Calculated properties

the reaction MoO2Br2* + B* → MoO2Br* + BBr* on Mo(110) precovered with 23.2 B per nm², 1.12 nm² cell
functional: harmonic transition-state theory on rev-vdW-DF2
remark: this method missed its lab check on clean surfaces' barriers; a ligand has nearly left the adsorbed molecule; may be too fast, as any rise to the separated fragments isn't counted
common logarithm of the rate constant of the forward reaction in s⁻¹ per site, at 200 °C and unit coverages: 4.3
common logarithm of the rate constant of the forward reaction in s⁻¹ per site, at 300 °C and unit coverages: 5.8
common logarithm of the rate constant of the forward reaction in s⁻¹ per site, at 400 °C and unit coverages: 6.8

reaction Rh(C2H4)(Cp)* → Rh(Cp)* + C2H4* on Rh(100)
functional: rev-vdW-DF2
remark: this method missed its lab check; a bond is so stretched that an adsorbate may be little more than its pieces; a pose with a barely broken bond is lower; the barrier may be far too high, as the path may not begin at the reactant's lowest pose
forward barrier E_a,fwd, referenced to the adsorbed reactant: 0.64 eV

amorphous In-Ga-Zn oxide (In:Ga:Zn = 5:1:3), Ga atom (bonded to 4 O; to 5 O without the defect; 3.77 Å from the defect) at two interstitial H from a split H2 (charge 0; as one H on metal and a hydroxyl; the metals nearest to either H are Zn at 1.7 Å, Zn at 2.0 Å, In at 2.5 Å, In at 2.6 Å and In at 2.6 Å)
functional: HSE06 on r2SCAN geometries
remark: such values missed their lab check; a learned potential made the glass
⁷¹Ga C_Q: -23.6 MHz

(101) face of α-cristobalite (SiO2) bearing 4.9 single silanols (≡Si–OH) per square nanometre, reaction Si-O-H* + LaCp3 → Si-O-La(C5H5)2* + CpH (next cycle's ligand exchange; following O-H* + SiCl4 → O-SiCl3* + HCl and then O-SiCl3* + H2O → O-SiCl2(OH)* + HCl and then O-SiCl2(OH)* + H2O → O-SiCl(OH)2* + HCl and then O-SiCl(OH)2* + H2O → O-Si(OH)3* + HCl; the grafted Si is bonded to one O of the surface), simulation cell of area 1.63 nm²
functional: HSE06-D3(BJ)//r2SCAN+rVV10
remark: not checked against measurements
E(pre-reaction complex) − E(surface) − E(gas-phase reactant): -1.47 eV
overall reaction energy ΔE (isolated reactants → isolated products): -0.48 eV
ΔE_rxn (separated reactants → separated products, best site found): -1.02 eV
energy of reaction with all products still adsorbed, relative to the isolated reactants: -1.19 eV
E_des of the gas-phase product: 0.71 eV

ordered Hf0.5Zr0.5O2 in No. 7, complex formed by substitutional La on the Zr site and substitutional Al on the Zr site, polar orthorhombic phase, Hf and Zr in alternate (001) planes, charge -1, spin 1/2, about C1 symmetry, nucleus: Zr with 7 O at 2.06 to 2.22 Å, 2.15 Å from the atom with the most spin
functional: HSE06
remark: this charge is never the stable one; the isotropic part is numerically unsure by about 3 MHz; the isotropic part lacks core polarization
⁹¹Zr hyperfine interaction tensor eigenvalue closest to zero: 6.55 MHz
⁹¹Zr principal hyperfine coupling constant of intermediate magnitude: 6.71 MHz
A(⁹¹Zr) principal value (largest in magnitude): 7.25 MHz

wurtzite aluminum nitride, complex formed by substitutional Si on the Al site and substitutional Ga on the Al site, charge state +1, C1 symmetry
functional: PBEsol at r2SCAN's lattice
average distance between the defect Si atom and 4 neighboring N atoms: 1.778 Å

hexagonal boron nitride, complex formed by B on the N site and B on the N site, at the measured lattice, charge -1, spin 1/2, about Cs symmetry, nucleus: B with 2 N at 1.47 to 1.51 Å and 1 B at 1.69 Å, 1.69 Å from the atom with the most spin, mean of 2 alike
functional: DD-PBE0 on HSE06 geometries
¹¹B isotropic HFCC: 27.2 MHz
dipolar hyperfine coupling T of ¹¹B (A∥ = a_iso + 2T): 8.59 MHz
boron-11 quadrupole coupling constant (QCC): 3.28 MHz
spin-up minus spin-down electron count in the atom's Voronoi cell: 0.125 electrons

interstitial H near the interface of pseudomorphic Ge on Si(001), 7.3 Å deep in the Ge from interface 1, bonds to 2 Ge at charge +1 vs. 1 Ge at charge -1
functional: HISS
remark: one site in one model; shallow levels aren't counted
energetically favored charge state with E_F at the VBM of germanium: 1 e
stable charge q with the Fermi energy at the bottom of the Ge conduction band: -1 e